DFT results

| Compound | Space group | Case | Theory | Remark | Result |
|---|---|---|---|---|---|
| AgCuNiSn | R-3m, no. 166 | - | r²SCAN | - | DOS within ~0.2 eV of E<sub>F</sub> 0.406 states/eV per atom |
| Mn | P6<sub>3</sub>/mmc, no. 194 | (0001) surface plane, 4.0 Å film | WC | - | DOS within ~0.2 eV of E<sub>F</sub> 1.321 states/eV per atom |
| SrCa2Zn2Ga2 | R-3m | (11-20) surface, 6.7 Å film | HSE12 | - | DOS within ~0.2 eV of E<sub>F</sub> 0.574 states/eV per atom |
| La<sub>3</sub>RhAl<sub>3</sub>Ge<sub>2</sub> | P-62m, no. 189 | (10-10) surface plane, 12.5 Å film | r²SCAN+D3(BJ)-ATM+SOC | - | DOS within ~0.2 eV of E<sub>F</sub> 0.484 states/eV per atom |
| LaNiAgSi<sub>2</sub> | P4/nmm, no. 129 | (100) surface plane, 8.3 Å film | vdW-DF3-opt1 | - | DOS within ~0.2 eV of E<sub>F</sub> 0.650 states/eV per atom |
| Ca3In3Sn2 | Cmcm | (010) surface, 11.6 Å film | HSE | - | DOS within ~0.2 eV of E<sub>F</sub> 0.340 states/eV per atom |
| Fe<sub>2</sub>Pd<sub>8</sub>Au | - | (001) surface slab, about 12 Å thick (on the ordered crystal's own axes), with Ni for the outermost Pd | r²SCAN | - | DOS within ~0.2 eV of E<sub>F</sub> 0.599 states/eV per atom; electron spin polarization in an energy window around E<sub>F</sub> -53.40 %; largest single-site spin moment (m<sub>max</sub>) 3.579 μ_B |
| Ba<sub>2</sub>MgAu | P4/mmm, no. 123 | (110) surface plane, 5.7 Å film | HSE | - | DOS within ~0.2 eV of E<sub>F</sub> 0.896 states/eV per atom |
| CaIn<sub>2</sub>Ir<sub>4</sub>Sn<sub>4</sub> | - | (001) surface slab, about 14 Å thick (on the ordered crystal's own axes) | HSE | - | DOS within ~0.2 eV of E<sub>F</sub> 0.367 states/eV per atom |
| ZrTi4Mn | C2/m | - | GGA-PBEsol | - | DOS within ~0.2 eV of E<sub>F</sub> 0.899 states/eV per atom |
| CaMg2Cu2 | I4/mmm | (100) surface, 8.3 Å film | GGA-PBEsol | doubtful | DOS within ~0.2 eV of E<sub>F</sub> 0.534 states/eV per atom |
| TaNb<sub>2</sub>Ge<sub>2</sub> | P4/mbm, no. 127 | (100) surface plane, 10.2 Å film | WC | - | DOS within ~0.2 eV of E<sub>F</sub> 0.570 states/eV per atom |